(41$\bar{5}$1) twin interface in Ru (hcp)
functional: DFT (r2SCAN)
radius of the largest empty sphere, measured to the nearest atom center: 2.21 Å

Σ99 (771)[1-10] symmetric tilt grain boundary in diamond-cubic Si
functional: DFT (r2SCAN)
remark: a lower structure may exist; may depend on the cell's size
radius of the largest empty sphere, measured to the nearest atom center: 2.72 Å

Σ3 [1$\bar{1}$0]((22$\bar{1}$)/(001)) asymmetric tilt GB of fcc Cu
functional: DFT (r2SCAN)
radius of the largest empty sphere, measured to the nearest atom center: 1.90 Å

Σ9 (114)[1-10] symmetric tilt grain boundary in rock-salt ZrN
functional: DFT (r2SCAN)
radius of the largest empty sphere, measured to the nearest atom center: 2.23 Å

Σ13 (320)/[001] symmetric tilt boundary in a bcc niobium bicrystal
functional: DFT (r2SCAN)
radius of the largest empty sphere, measured to the nearest atom center: 2.08 Å

Σ19 (32-50) twin boundary in WC-type WC
functional: DFT (r2SCAN)
radius of the largest empty sphere, measured to the nearest atom center: 1.98 Å

stacking fault on (0 0 1) with displacement vector 1/4[1 1 0] in C54 TiSi2, axis convention a < b < c
functional: DFT (r2SCAN)
largest void radius, taken to atomic centers with no atomic radius subtracted: 1.76 Å

(0001) twin in MoP (WC prototype)
functional: DFT (r2SCAN)
radius of the largest empty sphere, measured to the nearest atom center: 2.03 Å

(112)/[1$\bar{1}$0] symmetric tilt GB of rutile SnO$_2$
functional: DFT (r2SCAN)
radius of the largest empty sphere, measured to the nearest atom center: 2.14 Å

Σ19 (331)[1-10] symmetric tilt grain boundary in rock-salt TiN
functional: DFT (r2SCAN)
radius of the largest empty sphere, measured to the nearest atom center: 1.98 Å

the (11-21)[1-100] symmetric tilt grain boundary in hcp Os
functional: DFT (r2SCAN)
radius of the largest empty sphere, measured to the nearest atom center: 1.91 Å

(301)[010] symmetrical tilt grain boundary in C11b WSi$_2$
functional: DFT (r2SCAN)
radius of the largest empty sphere, measured to the nearest atom center: 2.10 Å

the (21-31) twin boundary in hcp Hf
functional: DFT (r2SCAN)
remark: may depend on the cell's size; the boundary is a wide layer
radius of the largest empty sphere, measured to the nearest atom center: 2.25 Å

the asymmetric 48.9° grain boundary (1 -4 0)/(-10 -2 7) (Σ51) in bcc Mo
functional: DFT (r2SCAN)
largest void radius, taken to atomic centers with no atomic radius subtracted: 2.20 Å

the Σ43 (335)[1-10] symmetric tilt grain boundary in bcc Ta
functional: DFT (r2SCAN)
remark: a lower structure may exist; may depend on the cell's size
radius of the largest empty sphere, measured to the nearest atom center: 2.12 Å

the Σ57 (774)[1-10] symmetric tilt grain boundary in bcc W
functional: DFT (r2SCAN)
radius of the largest empty sphere, measured to the nearest atom center: 2.16 Å